{"compound": "reaction Si(CH3)(N(CH3)2)* → N(CH3)2* + SiCH3* on Mo(110)", "method": "r²SCAN+rVV10//rev-vdW-DF2", "remark": "not checked against measurements", "ΔE of reaction with adsorbates at infinite separation [eV]": -0.62}
{"compound": "gaseous In(CF3)2", "system": "name: bis(trifluoromethyl)indium", "method": "binary-encounter-Bethe (BEB) theory on Hartree-Fock orbitals with an ωB97M-V threshold", "remark": "not checked against measurements", "Maxwellian EII rate coefficient at kT_e = 2 eV [m³/s]": 1.7e-16, "Maxwellian EII rate coefficient at kT_e = 3 eV [m³/s]": 1.2e-15, "Maxwellian EII rate coefficient at kT_e = 5 eV [m³/s]": 8e-15, "Maxwellian EII rate coefficient at kT_e = 10 eV [m³/s]": 5.1e-14}